DFT results

Formula, Space group, System, Method, Result
SnBiSbTe4, "R3m, No. 160", "nanosheet, 1L", DFT-LDA, ionization energy 5.12 eV
Co2FeAl (110), "Fm-3m, No. 225", 6.0 Å thick, GGA-PBE, density of states within about 0.2 eV of the Fermi level 0.778 states/eV per atom; spin polarisation near the Fermi level -40.36 %; largest spin moment on one atom 2.644 μB
AlInSb2, P-4m2, -, AM05, computed band gap 0.89 eV
InGa3P2As2, Cm, "(010) surface, 6.0 Å film", GGA-PBEsol, mean distance to the nearest neighbour 2.389 Å; distance between the film's outermost nuclei 4.525 Å; shortest distance between two atoms 2.319 Å